Simulation summary

| compound | symmetry | method | remark | mixing enthalpy with respect to R-3m BaCu2Si and R-3m BaCu2Ge [meV atom⁻¹] |
|---|---|---|---|---|
| Ba3Cu6Si2Ge | C2/m | LDA | doubtful: it includes the strain energy of another functional's geometry | 0.317 |